First-principles data

When AgZn2GaS4 (space group #121) is calculated with r2SCAN+rVV10, the formation energy from the elements is -0.79 eV per atom.

We ran r2SCAN on YCuGe (space group #194) and found that its formation energy from the elements is -0.77 eV per atom.

We ran PBEsol on Y2Ir2O7 (space group Fd-3m) and found that its net magnetization is 0.00 μ_B/atom.

When Pt7Ag (space group Fm-3m) is calculated with r2SCAN, the density is 19.82 g/cm^3, the energy above the convex hull of competing phases is 6 meV/atom, the E_coh per atom is 5.32 eV per atom and the DOS at the Fermi level is 1.25 per eV per atom.